Compound; Space group; Case; Functional; Calculated E_gap [eV]
InAl₅As₃P₃; P3m1; under biaxial strain of -3% in the (0001) plane; DD-r²SCANH; 1.08